r2SCAN+SOC predicts that A15 V3Au [Pm-3n] (+1.6% biaxial strain in the (110) plane, other dimensions held) has an electronic density of states near the Fermi level (within about 0.2 eV) of 1.655 states/eV per atom, a strain energy per atom of 10.18 meV atom⁻¹ and a ⟨σ∥⟩ (tension positive) of 6.947 GPa.
HSE06 hybrid DFT gives BaZrAg [P4/nmm] an electronic density of states near the Fermi level (within about 0.2 eV) of 1.136 states/eV per atom.
r2SCAN+SOC gives NbTa4 [I4/mmm] (on the lattice of NbW4) an electronic density of states near the Fermi level (within about 0.2 eV) of 1.179 states/eV per atom.
TM predicts that SrSb [P63/mmc] (on the lattice of CaSb) (remark: doubtful) has an electronic density of states near the Fermi level (within about 0.2 eV) of 0.375 states/eV per atom and an average electron speed at the Fermi level of 5.618 10⁵ m/s.